Computed values

r2SCAN gives OsTi$_4$Hf (#12) a number of electrons in occupied 5d states per Hf atom of 3.2, a barycentre of the filled part of the Hf 5d band referenced to the Fermi energy of -1.95 eV, a number of electrons in occupied 3d states per Ti atom of 2.9, a barycentre of the filled part of the Ti 3d band referenced to the Fermi energy of -1.53 eV, a number of electrons in occupied 5d states per Os atom of 7.1 and a barycentre of the filled part of the Os 5d band referenced to the Fermi energy of -2.90 eV.